{"compound": "V5S4(101) surface", "space_group": "No. 87", "system": "film 11.8 angstroms in thickness", "method": "r2SCAN+D3(BJ)-ATM", "surface energy per unit area [J/m^2]": 1.9}
{"compound": "PdTa8(100) surface", "space_group": "No. 139", "system": "film 19.3 angstroms in thickness", "method": "HSE06", "remark": "doubtful: it includes the strain energy of another functional's geometry", "surface energy per unit area [J/m^2]": 3.4}
{"compound": "Ga3InAg3(0001) surface", "space_group": "No. 194", "system": "film 11.9 angstroms in thickness", "method": "PBEsol", "surface energy per unit area [J/m^2]": 0.6}
{"compound": "Pb7S5Se2", "space_group": "P-1", "system": "(100) surface, 8.2 Å film", "method": "HSE06", "surface energy per unit area [J/m^2]": 0.3}
{"compound": "WYN3(010) surface", "space_group": "No. 26", "system": "film 5.9 angstroms in thickness", "method": "LDA", "remark": "doubtful: it includes the strain energy of another functional's geometry", "surface energy per unit area [J/m^2]": 1.1}
{"compound": "Ga4BP4Sb(11-20) surface", "space_group": "No. 160", "system": "film 5.7 angstroms in thickness", "method": "r2SCAN+D4", "surface energy per unit area [J/m^2]": 0.7}
{"compound": "Ga3PdSc2(10-10) surface", "space_group": "No. 194", "system": "film 13.7 angstroms in thickness", "method": "SOGGA", "remark": "doubtful: it includes the strain energy of another functional's geometry", "surface energy per unit area [J/m^2]": 1.4}
{"compound": "Ni3Pt2Fe3Mn2(110) surface", "space_group": "No. 99", "system": "film 5.5 angstroms in thickness", "method": "MACE-MPA-0 (machine-learned potential)", "remark": "not the ground state", "surface energy per unit area [J/m^2]": 1.9}
{"compound": "Al4NP3", "space_group": "R3m", "system": "(11-20) surface, 3.7 Å film", "method": "optB88-vdW", "remark": "doubtful: it includes the strain energy of another functional's geometry", "surface energy per unit area [J/m^2]": 0.6}
{"compound": "WUC2(100) surface", "space_group": "No. 62", "system": "film 11.2 angstroms in thickness", "method": "PBEsol", "surface energy per unit area [J/m^2]": 3.8}
{"compound": "AlBiTe3(001) surface", "space_group": "No. 11", "system": "film 21.4 angstroms in thickness", "method": "PBEsol", "surface energy per unit area [J/m^2]": 0.4}
{"compound": "TiMo2Al", "space_group": "F-43m", "system": "(110) surface, 4.4 Å film", "method": "EAM (force field)", "surface energy per unit area [J/m^2]": 1.5}
{"compound": "scheelite lanthanum niobate(101) surface", "system": "film 9.7 angstroms in thickness", "method": "HSE06", "surface energy per unit area [J/m^2]": 0.9}
{"compound": "Pd6La2B(0001) surface", "space_group": "No. 164", "system": "film 10.6 angstroms in thickness", "method": "HSE06", "remark": "doubtful: it includes the strain energy of another functional's geometry", "surface energy per unit area [J/m^2]": 0.8}
{"compound": "GaIn2Zr(100) surface", "space_group": "No. 139", "system": "film 8.2 angstroms in thickness", "method": "r²SCAN", "surface energy per unit area [J/m^2]": 1.4}
{"compound": "TiTa2NbC4", "space_group": "P4/mmm", "system": "(110) surface, 11.0 Å film", "method": "PET-OMat-S (machine-learned potential)", "surface energy per unit area [J/m^2]": 1.3}
{"compound": "SrNiAgGe", "space_group": "P4/nmm", "system": "(100) surface, 5.9 Å film", "method": "vdW-DF3-opt2", "remark": "doubtful: it includes the strain energy of another functional's geometry", "surface energy per unit area [J/m^2]": 0.9}
{"compound": "α-cesium perrhenate(001) surface", "space_group": "No. 141", "system": "film 11.0 angstroms in thickness", "method": "r²SCAN", "surface energy per unit area [J/m^2]": 0.1}
{"compound": "RuCuZn2", "space_group": "R-3m", "system": "(11-20) surface, 13.4 Å film", "method": "r²SCAN", "surface energy per unit area [J/m^2]": 1.7}
{"compound": "Ti2CoS4(001) surface", "space_group": "No. 12", "system": "film 10.2 angstroms in thickness", "method": "LDA", "remark": "doubtful: it includes the strain energy of another functional's geometry", "surface energy per unit area [J/m^2]": 1.8}
{"compound": "NiPd2VGe2(100) surface", "space_group": "No. 11", "system": "film 6.2 angstroms in thickness", "method": "PBEsol", "surface energy per unit area [J/m^2]": 1.1}
{"compound": "ZrIn2Al", "space_group": "I4/mmm", "system": "(100) surface, 6.2 Å film", "method": "r²SCAN", "surface energy per unit area [J/m^2]": 1.4}
{"compound": "orthorhombic ytterbium fluoride(010) surface", "system": "film 10.1 angstroms in thickness", "method": "r²SCAN", "surface energy per unit area [J/m^2]": 0.6}
{"compound": "copper aluminum diselenide(101) surface", "space_group": "No. 84", "system": "film 12.5 angstroms in thickness", "method": "r²SCAN", "surface energy per unit area [J/m^2]": 0.4}